DFT results

With r2SCAN shifted to the HSE06 gap, we obtain for NaGe$_3$AsP$_2$ (Pmc2$_1$, No. 26) a RI at 589 nm (along a) of 3.67, a refractive index n$_b$ at 589 nm of 3.45 and a refractive index along the c axis at 589 nm of 3.77. Calculations on LiCdScBr$_6$ (P$\bar{3}$1c, No. 163) with r2SCAN+rVV10 shifted to the HSE06 gap yield a real part of the refractive index at 589 nm with the electric field perpendicular to c of 2.05 and a refractive index along the c axis at 589 nm of 2.03. With r2SCAN+U+rVV10 shifted to the HSE06 gap, we obtain for Cs$_3$Ti$_2$Cl$_9$ (P6$_3$/mmc, No. 194) a real part of the refractive index at 589 nm with the electric field perpendicular to c of 1.82 and a refractive index along the c axis at 589 nm of 1.84. With r2SCAN+rVV10 shifted to the HSE06 gap, we obtain for Cs$_2$Li$_4$BiAs (Pmm2, No. 25) a RI at 589 nm (along a) of 2.91, a refractive index n$_b$ at 589 nm of 3.13 and a refractive index along the c axis at 589 nm of 3.26. With r2SCAN shifted to the HSE06 gap with spin–orbit coupling, we obtain for K$_3$Bi$_3$ZrS$_8$ (R$\bar{3}$m, No. 166) a real part of the refractive index at 589 nm with the electric field perpendicular to c of 3.58 and a refractive index along the c axis at 589 nm of 2.68. Calculations on ZnCr$_2$O(PO$_4$)$_2$ (Pnma, No. 62) with r2SCAN+U shifted to the HSE06 gap yield a RI at 589 nm (along a) of 1.87, a refractive index n$_b$ at 589 nm of 1.87 and a refractive index along the c axis at 589 nm of 1.81. Calculations on Cd$_4$BeSe$_5$ (I$\bar{4}$, No. 82) with r2SCAN+rVV10 shifted to the HSE06 gap yield a real part of the refractive index at 589 nm with the electric field perpendicular to c of 2.77 and a refractive index along the c axis at 589 nm of 2.79. With r2SCAN shifted to the HSE06 gap, we obtain for Ra$_2$EuBiO$_6$ (C2/m, No. 12) an index of refraction at 589 nm for light polarized 39° from the c-axis of 2.01, an index of refraction at 589 nm for light polarized 55° from the c-axis of 2.02 and a refractive index for 589 nm light polarised at an angle of 43° to the a-axis of 2.04. Calculations on Cs2TiI4Cl2 (C2/m) with r2SCAN+rVV10 shifted to the HSE06 gap yield a refractive index for 589 nm light polarised at an angle of 44° to the a-axis of 2.30, an index of refraction at 589 nm for light polarized 36° from the c-axis of 2.71 and a refractive index n$_b$ at 589 nm of 4.47. With r2SCAN+U shifted to the HSE06 gap, we obtain for MnIn$_2$TiO$_6$ (R3, No. 146) a real part of the refractive index at 589 nm with the electric field perpendicular to c of 2.26 and a refractive index along the c axis at 589 nm of 2.18. Calculations on hillite Ca$_2$Zn(PO$_4$)$_2$·2H$_2$O with r2SCAN shifted to the HSE06 gap yield a refractive index for 589 nm light polarised at an angle of 26° to the a-axis of 1.66, an index of refraction at 589 nm for light polarized 23° from the c-axis of 1.67 and a refractive index at 589 nm for light polarized at 36° to b of 1.69. Calculations on SnGe$_2$O$_6$ (C2/c, No. 15) with r2SCAN shifted to the HSE06 gap yield an index of refraction at 589 nm almost perpendicular to the ab-plane of 1.78, a refractive index n$_b$ at 589 nm of 1.78 and a refractive index for 589 nm light polarised at an angle of 4° to the a-axis of 1.80.